Simulation summary

monoclinic ordered Sr₀.₅Ca₀.₅I₂ [P2/m, monoclinic], sheet, number of layers: 2; vdW-DF3-opt2; calculated min. direct gap 3.882 eV
AgCuAl2Te4 [I-42m]; PBEsol; calculated min. direct gap 0.587 eV
KCl2 [C2/m], (010) surface, 6.5 Å film; LDA; calculated min. direct gap 2.494 eV
CuSnSbSe3 [P21/m], (010) surface, 8.0 Å film; HSE12s; calculated min. direct gap 1.084 eV
rhombohedral SnPbSSe (101̄0) [R3̄m, rhombohedral], 6.0 Å slab; HISS; calculated min. direct gap 1.317 eV
rhombohedral LuSF (112̄0) [R3̄m, rhombohedral], 3.9 Å slab; r2SCAN; calculated min. direct gap 3.587 eV
Sr3Al2Sn4 [C2/m], (010) surface, 4.5 Å film; r2SCAN (remark: doubtful: the gap is so narrow that the bands may be crossed or inverted); calculated min. direct gap 0.151 eV
PbSn4SeTe4 [I4/mmm], (100) surface, 8.8 Å film; HSE06; calculated min. direct gap 0.900 eV